DFT results

r2SCAN with HSE06 band edges predicts that antisite Nb on the Li sublattice in Li3NbO4 (space group P2/c) (crystallographic site 2e, x/a = 0, y/b = 0.09, z/c = 0.25) (remark: further charges may be stable) has a zero-phonon line (ZPL) for hole capture at q = +2 of 3.49 eV, a Franck–Condon shift for hole capture at charge +2 of 1.10 eV, a mean phonon energy ħω for hole capture at q = +2 of 66 meV, a lower bound on the Huang–Rhys factor S for hole capture in charge state +2 of 16.8, a classical activation barrier to radiationless hole capture at a centre of charge +2 of 1.29 eV and a vertical emission energy for radiative hole capture by the +2 state of 2.39 eV.
r2SCAN with spin–orbit coupling gives ScInS3 (space group P2_1/m) a relaxation-time-normalized electrical conductivity of the undoped crystal at 900 K of 2.5e-05 ×10¹⁸ per Ω m s.
DFT (r2SCAN) predicts that NiCu4Au (space group C2/m) has an EFG tensor eigenvalue V_zz for Au of -9.84 ×10²¹ V/m² and an EFG asymmetry parameter η at the Au site of 0.58.
r2SCAN with spin–orbit coupling gives Gd2Cu(SO4)2(TeO3)2 (space group P-1) an orbital magnetic moment of gadolinium with spins along [0.18 1 −0.48] of 0.016 Bohr magnetons, an orbital magnetic moment of copper with spins along [0.18 1 −0.48] of 0.059 Bohr magnetons, an orbital magnetic moment of gadolinium with spins along [1 −0.06 −0.58] of 0.015 Bohr magnetons and an orbital magnetic moment of copper with spins along [1 −0.06 −0.58] of 0.058 Bohr magnetons.